{"compound": "Zn2Cd4SeTe5", "space_group": "P3m1", "method": "r2SCAN+rVV10+SOC", "remark": "doubtful: it includes the strain energy of another functional's geometry", "formation energy [eV/atom]": -0.53}
{"compound": "FeIr2Rh intermetallic", "space_group": "I-4m2, No. 119", "method": "PBEsol", "remark": "without LO-TO splitting", "highest zone-center phonon frequency [cm-1]": 219}
{"compound": "Pb2MgSnTe4 (lead magnesium tin telluride)", "space_group": "R3m, No. 160", "method": "r²SCAN", "calculated band gap [eV]": 0.58}
{"compound": "ScFe intermetallic", "space_group": "Pm-3m, No. 221", "method": "PBEsol", "lattice constant a [Å]": 3.087, "density [g/cm³]": 5.690, "mean distance to the nearest neighbour [Å]": 2.673, "mean distance from Fe to its 8 nearest neighbours [Å]": 2.673}